According to r2SCAN meta-GGA, a (10-14)-oriented surface of LiBiF6 (lithium bismuth fluoride) (R-3) (top layer half a layer of F, then half a layer of F and LiBiF2) has an out-of-plane displacement of outer fluorine atoms (positive away from the slab centre) of 0.07 angstrom. According to r2SCAN meta-GGA, a (110)-oriented surface of C15 ZrMo2 (top layer half a layer of Mo, then ZrMo) has a specific surface energy of 2.78 J/m^2. According to r2SCAN+rVV10, a (11-1)-oriented surface of NiS6F2 (C2/m) (top layer 2 S, then F, from the bulk band edges) has an ionisation energy of 5.75 eV. At the HSE06 hybrid DFT level, Sn-site Cr in olivine-type Mg2SnS4 shows a charge-state transition level (-/2-) referenced to the VBM of 2.82 eV, a charge-state transition level (-/2-) under the CBM of 0.42 eV, a charge-state transition level (2-/4-) referenced to the VBM of 3.15 eV and a charge-state transition level (2-/4-) under the CBM of 0.09 eV. According to HSE06 hybrid DFT, F on S's site in anorpiment (As2S3) (P-1) (site 2i at 0.31 0.78 0.62) has a charge-state transition level (+/0) referenced to the VBM of 0.96 eV, a charge-state transition level (+/0) under the CBM of 1.68 eV, a charge-state transition level (0/-) referenced to the VBM of 1.40 eV and a charge-state transition level (0/-) under the CBM of 1.23 eV. At the HSE06 hybrid DFT level, C on O's site in Ag2SiO3 (P212121) (site 4a at 0.2 0.65 0.71) shows a charge-state transition level (+/0) referenced to the VBM of 0.36 eV, a charge-state transition level (+/0) under the CBM of 1.66 eV, a charge-state transition level (0/-) referenced to the VBM of 1.56 eV and a charge-state transition level (0/-) under the CBM of 0.46 eV. According to r2SCAN+U, the (110) surface of MgMo2O5 (Cmcm) (ending in 2 O over O, from the bulk band edges) has an E_vac − E_CBM of 3.24 eV. At the r2SCAN+rVV10 level, a (001)-oriented surface of AlPS4 (P-42c) (top layer 2 S, then AlP, from the bulk band edges) shows an E_vac − E_CBM of 3.50 eV. At the r2SCAN+rVV10 level, a (001)-oriented surface of BiSbS3 (Pnma) (top layer S, then Sb, from the bulk band edges) shows an E_vac − E_CBM of 4.32 eV. At the HSE06 hybrid DFT level, a native Sn interstitial in Sn(SO3)2 (P21/c) (remark: further charges may be stable) shows a charge-state transition level (4+/3+) referenced to the VBM of 0.17 eV, a charge-state transition level (4+/3+) under the CBM of 4.21 eV, a charge-state transition level (3+/2+) referenced to the VBM of 0.23 eV, a charge-state transition level (3+/2+) under the CBM of 4.14 eV, a charge-state transition level (2+/0) referenced to the VBM of 2.11 eV and a charge-state transition level (2+/0) under the CBM of 2.26 eV. At the r2SCAN meta-GGA level, V_{Zr}-mediated Al_{Zr} diffusion in monoclinic ZrO2 (net charge -5) (remark: The guest and the vacancy have formal charges of one sign, so they may repel, and be kept together only by the definition) shows a migration energy along [0 0 1] of 1.85 eV, an energy of the highest-lying transition state in which the impurity atom moves of 1.29 eV, an Em in the (1 0 0) plane (upper bound) of 2.25 eV and an upper limit on E_mig for 3D diffusion of 3.13 eV. According to r2SCAN with HSE06 band edges, Si on the P site in CdSiP2 (I-42d) has a charge-state transition level (+/0) referenced to the VBM of 0.20 eV, a charge-state transition level (+/0) under the CBM of 1.81 eV, a charge-state transition level (0/-) referenced to the VBM of 0.82 eV and a charge-state transition level (0/-) under the CBM of 1.19 eV. According to PBE0, the Ti-vacancy pair (Ti_{Hf}–V_{O}) in monoclinic HfO2 (P21/c) has a complex binding energy (Ti_{Hf}^{0} + V_{O}^{2+} → (Ti_{Hf}–V_{O})^{2+}, positive if bound) of 0.51 eV, a complex binding energy (Ti_{Hf}^{0} + V_{O}^{+} → (Ti_{Hf}–V_{O})^{+}, positive if bound) of 1.06 eV, a complex binding energy (Ti_{Hf}^{-} + V_{O}^{+} → (Ti_{Hf}–V_{O})^{0}, positive if bound) of 0.63 eV, a complex binding energy (Ti_{Hf}^{-} + V_{O}^{0} → (Ti_{Hf}–V_{O})^{-}, positive if bound) of 0.17 eV and a complex binding energy (Ti_{Hf}^{2-} + V_{O}^{0} → (Ti_{Hf}–V_{O})^{2-}, positive if bound) of 0.28 eV. At the HSE06 hybrid DFT level, a (11-1)-oriented surface of NiP2O6 (C2/c) (top layer O (out of PO), then P, O, O (out of NiO), O and 2 O, from the bulk band edges) shows an E_vac − E_CBM of 4.33 eV. At the r2SCAN+rVV10 with HSE06 band edges level, Cd-site Cr in Cd5TeS4 (I-4m2) (on the 2a site, fractional coordinates 0, 0, 0) shows a charge-state transition level (+/0) referenced to the VBM of 0.40 eV and a charge-state transition level (+/0) under the CBM of 0.98 eV. According to r2SCAN+rVV10 with HSE06 band edges, Mo-site Nb in rhombohedral MoS2 has a charge-state transition level (0/-) referenced to the VBM of 0.08 eV and a charge-state transition level (0/-) under the CBM of 1.34 eV.